Formula & Space group & System & Functional & Remark & Binding energy of interstitial He to the vacancy (positive if they attract, without zero-point energy) [eV] & Binding energy of interstitial He to the vacancy (positive if they attract, with zero-point energy from r2SCAN) [eV] \\
\hline
RhSi & Pnma & helium trapped by the silicon vacancy, He adjacent to 4 Rh & RPBE on rescaled r2SCAN geometries & not checked against measurements & 2.26 & 2.32 \\